Calculated properties

Crystal, System, Method, Remark, Binding energy for single-Ca insertion [eV]
c-Zr₃N₄, Caᵢ center, r2SCAN, "may include the filling of a band, for that concentration alone, with the framework broken", 0.37